DFT results

crystal; case; theory; defect's formation energy in mid-gap, under the growth that favours it [eV]
orthorhombic perovskite scandium orthoaluminate; H_i; the study of a defect (r2SCAN, against HSE06's band edges); 1.93